Calculated properties

Calculations on Al_Ge (6-fold site) in Ca3Mg4Ge4 (C2/m) (sublattice concentration 1/12) with optB88-vdW (remark: doubtful: it includes the strain energy of another functional's geometry) yield a substitution energy of 1.16 eV. With MACE-MPA-0 (machine-learned potential), we obtain for Lu substituting for Sc in Sc2HfRh9 (P4/mmm) (1 in 8) a substitution energy of 0.11 eV. With MACE-MPA-0 (machine-learned potential), we obtain for Lu substituting for U in UPt2Si2 (Fmmm) (1 in 6) (remark: doubtful) a substitution energy of -1.26 eV. With rVV10, we obtain for Cl_Te (6-fold site) in sulphotsumoite (Bi3Te2S) (sublattice concentration 1/12) a substitution energy of -0.83 eV. With optB86b-vdW, we obtain for Pb_In in HInO2 (P213) (sublattice concentration 1/8) (remark: doubtful: it includes the strain energy of another functional's geometry) a substitution energy of 1.94 eV. Calculations on Cr substituting for Co in CoPtF6 (R-3) (1 in 4) with SCAN+rVV10 (remark: doubtful: it includes the strain energy of another functional's geometry) yield a substitution energy of -1.93 eV. Calculations on Zr_Ti in CaTiSb2 (R-3m) (sublattice concentration 1/7) with PET-OMAD-S (machine-learned potential) yield a substitution energy of -0.55 eV. Calculations on Be substituting for Al (next to 4 As) in Al3As2Sb (Pmn21) (1 in 12) with HSE06 (remark: doubtful) yield a substitution energy of 1.53 eV.